Computed values

β-Si3N4(10-10) with NH2 and NH coverages of 4.5 and 4.5 nm⁻², etch step (*N)Si(OH)3 + H2O(g) + H2O(g) → *NH + H2O(g) + Si(OH)4(g) (H2O breaking the last Si-N back bond, with a second H2O as the proton's relay; once the site has reacted with 2 H2O; the site also has a dative bond to *NH2), lateral cell size: 1.32 nm² by RPBE//r2SCAN+rVV10 (remark: not checked against measurements) → combined adsorption energy E_ads of both molecules in the pre-reaction complex (negative if favourable) -0.44 eV, energy of reaction for infinitely separated reactants and products -1.08 eV, reaction energy before product desorption (relative to isolated reactants) -1.54 eV, energy to remove the two co-adsorbed product molecules to the gas phase 0.45 eV